First-principles data

SevenNet-0 (machine-learned potential) predicts that Pb3Sn2S2Se3 (space group R3m) (-1% biaxial strain in the (11-20) plane) has an E(ε) − E(0) of 0.964 meV per atom and an average in-plane normal stress (+ tensile, − compressive) of -0.761 GPa.
rVV10 predicts that SnSb2Te4 (space group R-3m) (-2.4% biaxial strain in the (0001) plane) has an E(ε) − E(0) of 8.121 meV per atom and an average in-plane normal stress (+ tensile, − compressive) of -1.631 GPa.
DFT (PBEsol) predicts that Cu2HgSiSeS2Te (space group Cm) (-1% uniaxial strain along [100]) has an E(ε) − E(0) of 0.635 meV per atom and a uniaxial stress (tension positive) of -0.940 GPa.
BEEF-vdW gives β-arsenic tritelluride (+1.6% biaxial strain in the (0001) plane) an E(ε) − E(0) of 3.334 meV per atom and an average in-plane normal stress (+ tensile, − compressive) of 1.091 GPa.